Calculated properties

1. Mg3Cd3Zn2O8 (Amm2), neutral V_Cd defect (site 1 of 2), 32 atoms/cell: SOGGA11-X (remark: doubtful) total magnetic moment per cell 0.500 μB, largest on-site spin moment 0.188 μB
2. ScCoNiGa (F-43m), neutral Sc_Ga defect, 32 atoms/cell: PBEsol+DMFT max. long-lived d moment (PM state) 0.442 μB, largest instantaneous d-shell magnetic moment 1.447 μB
3. NiRhCo8Pt (Cm): MACE-MPA-0 (machine-learned potential) transverse elastic wave velocity in the polycrystal 3.226 km/s, θ_D from elastic constants 469.6 K
4. Rb2HOCl(0 1 0) slab (P2_1/m), 4.4 Å slab: HSE12s ionization energy 5.9 eV
5. Ca2AuO2Br (R-3m): HISS+SOC calculated band gap 4.1 eV
6. ordered Cd0.25Zn0.75Te (P-4m2), neutral V_Zn defect (site 1 of 2), 32-atom cell, chemical potentials of the pure elements: GGA-PBEsol defect formation energy 2.2 eV
7. AgCu2PS4 (I-42m): r2SCAN+rVV10 calculated largest gap near E_F 1.651 eV, calculated E_LUMO − E_HOMO 1.651 eV
8. Mn4Co6SiGe (Amm2): PBEsol+DMFT calculated band gap 0.0 eV
9. CuPS (Pnma), Se substituting for P, 1 in 8: r²SCAN electronic DOS in a window of about ±0.4 eV centered on the Fermi energy 0.157 states/eV per atom
10. Na2PdCl6 (R-3), sheet, 2 layers: LDA EA 6.2 eV
11. η-AuSn4(0 0 1) slab (Ccce), 6.5 Å slab: optB88-vdW (remark: doubtful) electronic DOS in a window of about ±0.2 eV centered on the Fermi energy 0.579 states/eV per atom
12. Zr3W3N4(1 0 0) slab (C2), 7.8 Å slab: HSE12s calculated band gap 0.0 eV